the reaction CH2NH2* → CH2* + NH2* on Pt(111) / rev-vdW-DF2 / stretched C-N bond length in the TS geometry (bond breaking): 2.99 Å / modulus of the imaginary harmonic frequency of the transition structure on a rigid slab: 174 cm-1 / net charge on the adsorbate at the saddle point (Bader partitioning): -0.08 e / zero-point energy correction to the forward activation energy: -0.19 eV
elementary step CH3CH(CH3)NC(C)NCH(CH3)CH3* → CH3CH(CH3)NCC* + CH3CH(CH3)N* on CoSi2(110) with mixed Co/Si termination / rev-vdW-DF2 / stretched C-N bond length in the TS geometry (bond breaking): 2.14 Å / modulus of the imaginary harmonic frequency of the transition structure on a rigid slab: 303 cm-1 / net charge on the adsorbate at the saddle point (Bader partitioning): -2.66 e / zero-point energy correction to the forward activation energy: -0.07 eV
the reaction HCN* → CH* + N* on Si-terminated NbSi2(10-12) precovered with 3.9 Si per nm², 1.53 nm² cell / rev-vdW-DF2 (remark: the search may have missed a lower arrangement of the layer) / stretched C-N bond length in the TS geometry (bond breaking): 2.24 Å / modulus of the imaginary harmonic frequency of the transition structure on a rigid slab: 323 cm-1 / net charge on the adsorbate at the saddle point (Bader partitioning): -3.17 e / zero-point energy correction to the forward activation energy: -0.08 eV